Simulation summary

- RbHS (Cmcm): DFT-HSE06 computed E_gap 4.2 eV
- zinc-blende GaP (F-43m): DFT-PBEsol compression modulus 85 GPa [measured: bulk modulus 88 GPa (293 K)]
- Y3Te2Se (P-3m1): PET-OMat-S (machine-learned potential) cell volume per atom 28 Å^3/atom
- Sr6Pb2SO (Fm-3m): DFT-HSE06 enthalpy of formation -1.4 eV atom⁻¹
- ordered Ag2TiSTe1.5Se0.5 (P1): PET-OMat-S (machine-learned potential) enthalpy of formation -0.5 eV atom⁻¹
- L12 Mn3Ge (Pm-3m): HISS computed E_gap 0.0 eV [measured: Mn3Ge (phase not stated): band gap 0 eV (a metal, no gap)]
- NaCoO2 (P4/nmm): HISS (remark: not the ground state) cell volume per atom 13 Å^3/atom
- MgCu2GeTe2Se2 (Fmm2): DFT-PBEsol enthalpy of formation -0.3 eV atom⁻¹
- ScTiCo4Al2 (P4/mmm): MACE-MPA-0 (machine-learned potential) enthalpy of formation -0.6 eV atom⁻¹
- Mg2RuZn (Imm2): DFT-r2SCAN DOS near E_F (about ±0.2 eV) 0.464 states/eV per atom, mean Fermi velocity ⟨v_F⟩ 4.836 10⁵ m/s, polarization-averaged intraband plasma energy 4.604 eV, directionally averaged resistivity–mean free path product 12.59 10⁻¹⁶ Ω m²
- La3AlS6 (P3m1): SCAN0 computed direct band gap 2.741 eV
- ScS2 (C2/m): DFT-PBEsol softest optical mode frequency at q = 0 (negative if unstable) 109.5 cm^-1, ε_∞ (isotropic average) 9.461, orientationally averaged refractive index in the long-wavelength limit 3.076